Simulation summary

Formula & Space group & Case & Functional & Remark & Result \\
\hline
GaN(10-10) clean surface & - & reaction Al (adatom) + Ga (top layer) → Al (top layer) + Ga (adatom) (incorporation of an adatom), 1.32 nm² supercell & HSE06-D3(BJ)//r2SCAN+rVV10 & not checked against measurements & incorporation energy, with negative values meaning that incorporation is favored -1.67 eV \\
amorphous InGaZnO4 (cooled at 270 K/ps) & - & O atom (bonded to 1 In, 1 Ga and 1 Zn; 2.78 Å from the defect) at interstitial H (charge -1; as H on metal; nearest metals Ga at 1.7 Å, Ga at 1.8 Å, Ga at 2.5 Å, In at 2.8 Å and Ga at 3.2 Å) & r2SCAN & such values missed their lab check; a learned potential made the glass; usually not the lowest form at this charge; includes a lasting rearrangement of the glass & C_Q (e²qQ/h) of ¹⁷O 4.05 MHz; asymmetry ηQ of the quadrupole coupling tensor 0.17 \\
Hhfac adsorbed on Ru(0001) & - & Hhfac: hexafluoroacetylacetone (enol) & optB88-vdW//rev-vdW-DF2 & the same calculation in rev-vdW-DF2 missed its lab check on binding energies & free energy of adsorption with harmonic vibrational contributions at 200 °C and 10 Pa -0.81 eV; free energy of adsorption with harmonic vibrational contributions at 300 °C and 10 Pa -0.50 eV; free energy of adsorption with harmonic vibrational contributions at 400 °C and 10 Pa -0.19 eV \\
Pd2Be & I4/mmm & - & r2SCAN & not checked against measurements & fraction of the Fermi surface area on open sheets 100 % \\
HCO* → CO* + H* on Rh(111) at a CO precoverage of 6.0 nm⁻² & - & supercell area of 1.01 nm² & harmonic transition-state theory on rev-vdW-DF2 & this method missed its lab check on clean surfaces' barriers & log10 of the forward rate coefficient in s⁻¹ at 200 °C 9.0; log10 of the forward rate coefficient in s⁻¹ at 300 °C 9.7; log10 of the forward rate coefficient in s⁻¹ at 400 °C 10.3; log10 kb (s⁻¹ per site, unit coverages) at 300 °C 0.5 \\
2H-AlN & - & Si at the N position (Si(N)), total magnetization (μB): 2 for q = +3, 3 for q = +2 & HSE06 & one charge is never the lowest (negative U); the spin is unsure; a lower electronic state was found; such values missed their lab check & structural relaxation energy of the q = +3 state from the atomic positions of the q = +2 state 1.53 eV; structural relaxation energy of the q = +2 state from the atomic positions of the q = +3 state 2.29 eV \\
HfZrO4 & Pc & Co at the Hf position (Co(Hf)), ordered alloy, lowest-energy configuration for each charge state & DD-r2SCAN & not checked against measurements & (-2/-3) level relative to the valence band maximum 6.05 eV; pressure coefficient of the (-2/-3) charge transition level with respect to the valence band edge 23 meV/GPa; rate of change with pressure of EC − ET for the (-2/-3) level -9 meV/GPa \\
gas-phase reaction TaF5(PH3) → TaF5 + PH3 & - & - & CCSD(T)//PBE0-D3(BJ) & not checked against measurements & BDE at 298 K 56.9 kJ mol⁻¹ \\
surface reaction MoOI4_ads → MoOI3_ads + I_ads on single-crystal Mo(321) & - & - & harmonic transition-state theory on r2SCAN+rVV10//rev-vdW-DF2 & the same calculation in rev-vdW-DF2 missed its lab check on barriers; a pose with a barely broken bond is lower & log10 kb (s⁻¹ per site, unit coverages) at 300 °C -6.4 \\
beta-Si3N4 & - & P at the Si position paired with P at the Si position (P(Si)–P(Si)), lowest formation energy configuration for each q & DD-r2SCAN & the pair may not be bound; not checked against measurements & (+2/0) level relative to the valence band maximum 3.49 eV; pressure coefficient of the (+2/0) charge transition level with respect to the valence band edge 13 meV/GPa; rate of change with pressure of EC − ET for the (+2/0) level 1 meV/GPa \\
amorphous SiO2 with 4.1 OH/nm² & - & MoOCl4 adsorbed on a full inhibitor layer of (dimethylamino)trimethylsilane (bound by SiMe3(NMe2) + H* → SiC3H9* + C2H7N; 2.8 per nm²), 1.45 nm² surface unit cell, gas-phase pressure of 10 Pa & transition-state theory on rev-vdW-DF2//r2SCAN+rVV10 & not checked against measurements; one patch of a glass that a learned potential made; the slab has a lower form; with estimated vibrations & log10(equilibrium coverage) of the molecularly adsorbed species at 400 °C, as a fraction of sites and with reactions neglected -10.2 \\
the gas-phase dissociative electron attachment e⁻ + Ru(CO)3(OH2) → Ru(CO)3⁻ + H2O & - & - & r2SCAN-D4//ωB97X-D3(BJ) & not checked against measurements & Eth (thermochemical, 0 K) -0.98 eV \\
diamond (C) & - & Ni on a lattice site (Ni(C)), total magnetization (μB): 3 for q = -1, 2 for q = -2 & DD-r2SCAN & the carrier changes its orbital on the way; such barriers missed their lab check, and real ones can be far lower & nonradiative electron capture barrier in the Marcus approximation, charge state -1 before capture 0.35 eV \\
Ta((CH3)3CNH2)(NH2)* → Ta(NH2)* + (CH3)3CNH2* on the N-terminated ε-TaN(10-11) surface & - & - & harmonic transition-state theory on optB88-vdW//rev-vdW-DF2 & the same calculation in rev-vdW-DF2 missed its lab check on barriers & log10 of the forward rate coefficient in s⁻¹ at 200 °C 1.2; log10 of the forward rate coefficient in s⁻¹ at 300 °C 3.3; log10 of the forward rate coefficient in s⁻¹ at 400 °C 4.8; log10 kb (s⁻¹ per site, unit coverages) at 300 °C 1.2 \\
monolayer GaSe-type AlS on a polar monolayer of CuInP2S6 & - & √3×√3 on 1×1 cells, rotated by 30°, the polar layer strained to fit, the polar layer's dipole towards GaSe-type AlS, which lies on its side with the Cu & HSE06 on r2SCAN+rVV10 geometries & not checked against measurements & valence band offset (GaSe-type AlS's edge minus the polar layer's) -0.143 eV; valence band edge of GaSe-type AlS relative to the vacuum below the polar layer -7.253 eV; conduction band offset (GaSe-type AlS's edge minus the polar layer's) -0.176 eV; conduction band edge of GaSe-type AlS relative to the vacuum below the polar layer -4.514 eV \\
Pt & Fm-3m & B interstitial migration, path: the lowest for long-range travel & RPBE & - & Em 1.17 eV \\